Task: estimate the LDA on r2SCAN+rVV10 geometries result for a shorted capacitor of polar (Pca21) HfO2 (001) between W(110) electrodes (8 cation planes thick, bcc W strained to fit the film, abrupt single-domain model, polarization counted from cubic fluorite, with 1/2 O removed and 1/2 N added for each outermost cation at its top interface, polarized toward the top interface) (remark: not checked against measurements; includes any change in the interface's reconstruction).
Answer: energy change from the stoichiometric interface (relative to O2 and N2 at 0 K, uncorrected) 2.04 eV per O replaced

Q: What does RPBE on r2SCAN+rVV10 geometries give for (001)-oriented polar orthorhombic ZrO₂ (space group Pca2_1) between short-circuited (110)-oriented molybdenum electrodes (8 cation planes thick, bcc Mo strained to fit the film, abrupt single-domain model, polarization counted from cubic fluorite, with 1/2 O removed and 1/2 N added for each outermost cation at its top interface, polarized away from the top interface) (remark: not checked against measurements; includes any change in the interface's reconstruction)?
A: The energy change from the stoichiometric interface (relative to O2 and N2 at 0 K, uncorrected) is 2.08 eV per O replaced.

Task: estimate the LDA on r2SCAN+rVV10 geometries result for an MFM capacitor at 0 V (ferroelectric: Pca21 Hf₀.₅Zr₀.₅O₂ (111), both electrodes: Ir (111)) (6 cation planes thick, ordered alloy, fcc Ir strained to fit the film, abrupt single-domain model, polarization counted from cubic fluorite, with 1/2 O removed and 1/2 F added for each outermost cation at its top interface, polarized away from the top interface) (remark: not checked against measurements; includes any change in the interface's reconstruction).
Answer: energy change from the stoichiometric interface (relative to O2 and F2 at 0 K, uncorrected) -0.38 eV per O replaced